Computed values

ωB97M-V/SMD//B3LYP-D4 gives the first intermediate (IM1) of the aqueous Ga(OH)₂(H₂O)-PH₂ + H₃PO₄ reaction (Ga–P cleavage, GaP cluster model) (6 further explicit waters, etchant at 1 mol/L, a path on which the metal first binds the new group; at this point: with the bond whole and a new group other than water on the metal) a Ga-P WBO (bond to leaving group) of 0.97, an intrinsic atomic orbital (IAO) charge on the Ga center of 1.07 e and a partial charge on the leaving phosphorus from intrinsic atomic orbital analysis of -0.20 e.